- the aqueous cleavage of the Si-N bond of Si(OH)3-NHSiH3 (a cluster model of silicon nitride) by HF2⁻ with NH4⁺, 3 further explicit waters, etchant at 1 mol/L, its parts already together, associative path: r2SCAN-D4/SMD//B3LYP-D4 (remark: this method missed its lab check) Gibbs energy of the reactant complex relative to the separated reactants (25 °C) 1.4 kJ/mol, Gibbs energy of the first transition state relative to the separated reactants (Si-F forms, 25 °C) 47.1 kJ/mol, Gibbs energy of the first intermediate relative to the separated reactants (adduct, 25 °C) 22.7 kJ/mol, Gibbs energy of the second transition state relative to the separated reactants (H transfer, 25 °C) 30.1 kJ/mol, Gibbs energy of the second intermediate relative to the separated reactants (adduct, 25 °C) -5.5 kJ/mol, Gibbs energy of the product complex relative to the separated reactants (25 °C) -36.9 kJ/mol
- cleavage of the Al–O bond by H3PO4 in water for the Al(OH)F(H2O)-OAl(OH)2(H2O) cluster model of Al2O3, 3 extra explicit H2O, [etchant] = 1 M, incoming ligand coordinates to the metal first: ωB97M-V/C-PCM//B3LYP-D4 (remark: this method missed its lab check; includes the metal's uptake of water; the metal may hold too few waters; forms with a further bridge, which can be much lower, were left out) Gibbs energy of the reactant complex relative to the separated reactants (25 °C) -20.4 kJ/mol, Gibbs energy of the first transition state relative to the separated reactants (Al-O forms, 25 °C) -5.8 kJ/mol, Gibbs energy of the intermediate relative to the separated reactants (with the bond whole and a new group other than water on the metal, 25 °C) -77.3 kJ/mol, Gibbs energy of the second transition state relative to the separated reactants (Al-O breaks and H transfer, 25 °C) -31.8 kJ/mol, Gibbs energy of the product complex relative to the separated reactants (25 °C) -33.7 kJ/mol
- Si–O bond cleavage in Si(OSiH3)2(OH)-OSiH3 (a cluster model of SiO2) by aqueous NH2OH attacking through its O atom, 3 extra explicit H2O, [etchant] = 1 M, associative pathway: ωB97M-V/SMD//B3LYP-D4 (remark: this method missed its lab check) Gibbs energy of the reactant complex relative to the separated reactants (25 °C) 27.0 kJ/mol, Gibbs energy of the first transition state relative to the separated reactants (Si-O forms, 25 °C) 41.3 kJ/mol, Gibbs energy of the first intermediate relative to the separated reactants (adduct, 25 °C) 31.5 kJ/mol, Gibbs energy of the second intermediate relative to the separated reactants (adduct, 25 °C) 88.7 kJ/mol, Gibbs energy of the product complex relative to the separated reactants (25 °C) 46.3 kJ/mol
- Si–O bond scission by the HF2⁻ ion in water for the SiH(OSiH3)2–OSiH3 cluster model of hydrogen silsesquioxane (HSQ), 3 further explicit waters, etchant at 1 mol/L: PBE0-D3(BJ)/SMD//B3LYP-D4 (remark: this method missed its lab check) Gibbs energy of the reactant complex relative to the separated reactants (25 °C) 41.6 kJ/mol, Gibbs energy of the product complex relative to the separated reactants (25 °C) 23.3 kJ/mol
- GeF3-H + H2O2 reaction (Ge–H oxidation, aqueous), 1 M etchant, +3 explicit H2O, multi-step oxidation: ωB97M-V/SMD//B3LYP-D4 (remark: this method missed its lab check) Gibbs energy of the reactant complex relative to the separated reactants (25 °C) 36.6 kJ/mol, Gibbs energy of the first transition state relative to the separated reactants (2 Ge-O bonds form, 25 °C) 48.7 kJ/mol, Gibbs energy of the first intermediate relative to the separated reactants (adduct, 25 °C) 9.8 kJ/mol, Gibbs energy of the second intermediate relative to the separated reactants (adduct, 25 °C) 36.1 kJ/mol, Gibbs energy of the product complex relative to the separated reactants (25 °C) -375.2 kJ/mol
- aqueous cleavage of the Si-O bond of Si(OSiH3)2(SiH3)-OSiH3 (a cluster model of silicon's native oxide) by HF2⁻, 3 extra explicit H2O, [etchant] = 1 M, associative pathway: PBE0-D3(BJ)/SMD//B3LYP-D4 (remark: this method missed its lab check) Gibbs energy of the reactant complex relative to the separated reactants (25 °C) 38.3 kJ/mol, Gibbs energy of the first transition state relative to the separated reactants (Si-F forms, 25 °C) 54.4 kJ/mol, Gibbs energy of the intermediate relative to the separated reactants (adduct, 25 °C) 45.0 kJ/mol, Gibbs energy of the second transition state relative to the separated reactants (Si-O breaks and H transfer, 25 °C) 61.1 kJ/mol, Gibbs energy of the product complex relative to the separated reactants (25 °C) 22.2 kJ/mol
- hydrolytic Si–N scission by the acid H3O⁺(aq) in a Si(OH)3-NH2 cluster representing silicon nitride, 2 extra explicit H2O, [etchant] = 1 M, associative pathway: DLPNO-CCSD(T)/CBS//B3LYP-D4 plus ωB97M-V/SMD solvation (remark: this method missed its lab check) Gibbs energy of the reactant complex relative to the separated reactants (25 °C) -22.5 kJ/mol, Gibbs energy of the first transition state relative to the separated reactants (Si-O forms, 25 °C) -15.8 kJ/mol, Gibbs energy of the intermediate relative to the separated reactants (adduct, 25 °C) -30.0 kJ/mol, Gibbs energy of the second transition state relative to the separated reactants (Si-N breaks and 4 H transfers, 25 °C) 7.3 kJ/mol, Gibbs energy of the product complex relative to the separated reactants (25 °C) -88.5 kJ/mol
- the aqueous oxidation of the Ge-H bond of GeH(GeH3)F-H (a cluster model of germanium) by HO2⁻, 3 further explicit waters, etchant at 1 mol/L, multistep oxidation: ωB97M-V/C-PCM//B3LYP-D4 (remark: this method missed its lab check) Gibbs energy of the reactant complex relative to the separated reactants (25 °C) 32.2 kJ/mol, Gibbs energy of the first transition state relative to the separated reactants (Ge-O forms and 2 H transfers, 25 °C) 25.1 kJ/mol, Gibbs energy of the intermediate relative to the separated reactants (adduct, 25 °C) -20.1 kJ/mol, Gibbs energy of the product complex relative to the separated reactants (25 °C) -388.2 kJ/mol
- the aqueous cleavage of the Ge-Ge bond of Ge(GeH3)(OH)2-GeH3 (a cluster model of germanium) by HF2⁻, 3 further explicit waters, etchant at 1 mol/L, associative path: ωB97M-V/C-PCM//B3LYP-D4 (remark: this method missed its lab check) Gibbs energy of the reactant complex relative to the separated reactants (25 °C) 14.4 kJ/mol, Gibbs energy of the first transition state relative to the separated reactants (Ge-F forms, 25 °C) 49.7 kJ/mol, Gibbs energy of the intermediate relative to the separated reactants (adduct, 25 °C) 37.9 kJ/mol, Gibbs energy of the second transition state relative to the separated reactants (Ge-Ge breaks and H transfer, 25 °C) 128.5 kJ/mol, Gibbs energy of the product complex relative to the separated reactants (25 °C) 4.3 kJ/mol
- the aqueous oxidation of the Si-H bond of SiH(SiH3)2-H (a cluster model of silicon) by H2O2, 3 further explicit waters, etchant at 1 mol/L, multistep oxidation: DLPNO-CCSD(T)/CBS//B3LYP-D4 plus ωB97M-V/SMD solvation (remark: this method missed its lab check) Gibbs energy of the reactant complex relative to the separated reactants (25 °C) 32.8 kJ/mol, Gibbs energy of the intermediate relative to the separated reactants (adduct, 25 °C) 126.6 kJ/mol, Gibbs energy of the second transition state relative to the separated reactants (H-O forms, Si-H breaks and O-O breaks, 25 °C) 148.7 kJ/mol, Gibbs energy of the product complex relative to the separated reactants (25 °C) -389.7 kJ/mol
- Si–H hydrolysis step for Si(SiH3)3-H in water, facilitated by NH3 (silicon cluster model), 3 extra explicit H2O, [etchant] = 1 M, associative pathway: ωB97M-V/SMD//B3LYP-D4 (remark: this method missed its lab check) Gibbs energy of the reactant complex relative to the separated reactants (25 °C) 28.8 kJ/mol, Gibbs energy of the first transition state relative to the separated reactants (Si-O forms and H transfer, 25 °C) 82.1 kJ/mol, Gibbs energy of the intermediate relative to the separated reactants (adduct, 25 °C) 70.4 kJ/mol, Gibbs energy of the second transition state relative to the separated reactants (Si-H breaks and 2 H transfers, 25 °C) 108.9 kJ/mol, Gibbs energy of the product complex relative to the separated reactants (25 °C) -16.1 kJ/mol
- OH⁻ attack in water that cleaves the Ge–O bond of Ge(OH)3-OSi(OH)3 (a molecular model of SiGe oxide), 3 extra explicit H2O, [etchant] = 1 M, associative pathway: PBE0-D3(BJ)/SMD//B3LYP-D4 (remark: this method missed its lab check) Gibbs energy of the reactant complex relative to the separated reactants (25 °C) -30.6 kJ/mol, Gibbs energy of the first transition state relative to the separated reactants (Ge-O forms and H transfer, 25 °C) -11.4 kJ/mol, Gibbs energy of the intermediate relative to the separated reactants (adduct, 25 °C) -31.1 kJ/mol, Gibbs energy of the second transition state relative to the separated reactants (Ge-O breaks, 25 °C) -4.5 kJ/mol, Gibbs energy of the product complex relative to the separated reactants (25 °C) -23.1 kJ/mol